First-principles data

When the neutral point defect C<sub>i</sub> in tetragonal lanthanum platinum silicide LaPt<sub>2</sub>Si<sub>2</sub> [I4/mmm] (supercell of 25 atoms) is calculated with BLYP, the density of electronic states g(E) within roughly 0.4 eV on either side of the Fermi level is 0.413 states/eV per atom.

We ran DFT (PBE) on Pt3CoSi4 [P21/m] and found that its density of electronic states g(E) within roughly 0.4 eV on either side of the Fermi level is 0.250 states/eV per atom.

We ran DFT (PBEsol) on rhombohedral Au-In-Sn compound Au<sub>2</sub>In<sub>3</sub>Sn [R3m] and found that its density of electronic states g(E) within roughly 0.4 eV on either side of the Fermi level is 0.362 states/eV per atom.

When CuPt-type GaAs<sub>0.5</sub>Sb<sub>0.5</sub> is calculated with DFT-LDA (remark: doubtful), the density of electronic states g(E) within roughly 0.4 eV on either side of the Fermi level is 0.047 states/eV per atom.

We ran DFT (PBEsol) on monoclinic In-Al compound InAl<sub>5</sub> [C2/m] and found that its density of electronic states g(E) within roughly 0.4 eV on either side of the Fermi level is 0.426 states/eV per atom.

We ran DFT (PBE) on the neutral point defect v<sub>V</sub> in orthorhombic zirconium vanadium phosphide ZrVP [Pnma] (supercell of 24 atoms) and found that its density of electronic states g(E) within roughly 0.4 eV on either side of the Fermi level is 0.538 states/eV per atom.

We ran DFT-LDA on the point defect I<sub>Te</sub> (next to 3 Ta) in trigonal MoSe<sub>2</sub>TaTe<sub>2</sub> [P3m1] (sublattice concentration 1/8) and found that its density of electronic states g(E) within roughly 0.4 eV on either side of the Fermi level is 0.277 states/eV per atom.

When the point defect Cr<sub>Mn</sub> (next to 4 Fe and 4 Mn) in rhombohedral manganese iron silicide Mn<sub>3</sub>Fe<sub>3</sub>Si<sub>2</sub> [R3m] (8.33% Cr-doped) is calculated with DFT (PBE) (remark: doubtful), the density of electronic states g(E) within roughly 0.4 eV on either side of the Fermi level is 0.814 states/eV per atom, the spin polarization around the Fermi energy is 39.97 %, the total magnetization of the cell is 18.68 μB and the highest spin moment of any atom is 2.413 μB.

We ran DFT-LDA on CsKNO8I [I-4m2] (remark: doubtful: the average over energy may be far from the value at the Fermi level itself, and can even change the other way) and found that its density of electronic states g(E) within roughly 0.4 eV on either side of the Fermi level is 0.626 states/eV per atom.

We ran r2SCAN meta-GGA on monoclinic iridium platinum nickel silicide Ir<sub>2</sub>PtNiSi<sub>4</sub> [Pm] and found that its density of electronic states g(E) within roughly 0.4 eV on either side of the Fermi level is 0.220 states/eV per atom.

We ran DFT (PBE) on the neutral point defect Hf<sub>W</sub> in hexagonal hafnium tungsten nitride HfWN<sub>2</sub> [P-6m2] (supercell of 36 atoms) and found that its density of electronic states g(E) within roughly 0.4 eV on either side of the Fermi level is 0.155 states/eV per atom.

We ran revPBE+D3(BJ) on cubic Ag-Zn compound Ag<sub>3</sub>Zn [Pm-3m] and found that its density of electronic states g(E) within roughly 0.4 eV on either side of the Fermi level is 0.270 states/eV per atom.

We ran GFN1-xTB (tight binding) on the neutral point defect V<sub>O</sub> in tetragonal lithium titanium oxide LiTi<sub>2</sub>O<sub>4</sub> [I4<sub>1</sub>/amd] (supercell of 28 atoms) and found that its density of electronic states g(E) within roughly 0.4 eV on either side of the Fermi level is 0.684 states/eV per atom.

When the point defect Bi<sub>Ta</sub> in hexagonal S<sub>2</sub>Se<sub>2</sub>TaW [P-6m2] (sublattice concentration 1/4) is calculated with r2SCAN meta-GGA, the density of electronic states g(E) within roughly 0.4 eV on either side of the Fermi level is 0.262 states/eV per atom.

We ran DFT (PBE) on the neutral point defect Si<sub>i</sub> in CaF2-type cobalt disilicide (supercell of 24 atoms) and found that its density of electronic states g(E) within roughly 0.4 eV on either side of the Fermi level is 0.225 states/eV per atom.

We ran DFT (PBEsol) on the point defect B<sub>C</sub> (site 3 of 4) in monoclinic C<sub>2</sub>Ge<sub>3</sub> [Cm] (25% B-doped) and found that its density of electronic states g(E) within roughly 0.4 eV on either side of the Fermi level is 0.114 states/eV per atom.